Simulation summary

barium fluoride in No. 225, cleavage fracture on (100) planes, fluorite structure, the atoms of one plane divided between the two faces, both surfaces F-terminated by HSE06 on r²SCAN geometries (remark: not checked against measurements) => relaxed work of separation W_sep in the 1×1 surface cell (both surfaces combined) 1.321 J m-2
molybdenum phosphide in No. 187, cleavage fracture on (10-10) planes, isostructural with WC, split between atomic planes initially 1.87 Å apart, exposing P on one face and Mo on the opposite face by r²SCAN (remark: not checked against measurements; r2SCAN probably overstates the clean faces' magnetism) => relaxed work of separation W_sep in the 1×1 surface cell (both surfaces combined) 4.20 J m-2, unrelaxed cleavage energy (total for both faces) 5.15 J m-2, σ_max of the rigid traction–separation curve 39.2 GPa, separation δ at maximum traction 0.54 Å, ideal work of separation per severed bond (no relaxation) 1.65 eV
barium titanate in No. 99, cleavage fracture on (101) planes, tetragonal perovskite structure, cleaved between planes 0.05 Å apart, O-terminated on both sides by PBEsol on rescaled r²SCAN geometries (remark: not checked against measurements; in r2SCAN the structure is unstable, or nearly so, even before it's strained; may depend on the slab's thickness) => relaxed work of separation W_sep in the 1×1 surface cell (both surfaces combined) 2.49 J m-2, unrelaxed cleavage energy (total for both faces) 3.86 J m-2
copper in No. 225, (111) cleavage with Al replacing Cu atoms at the fracture plane, Al areal density 9.04 nm⁻², i.e. 1 per 2 in-plane primitive cells, uncharged cell, interlayer spacing 2.06 Å at the cut by r²SCAN (remark: not checked against measurements) => relaxed cleavage energy (sum over both faces) 2.73 J m-2